First-principles data

* a-InGaZnO4 at a low density of 5.24 g/cm³, O atom (bonded to 2 In and 1 Ga at 1.83 to 2.15 Å), quenched sample no. 1, free of defects: r2SCAN with semicore states (remark: such values missed their lab check; a learned potential made the glass) ¹⁷O quadrupole coupling constant (C_Q) 5.04 MHz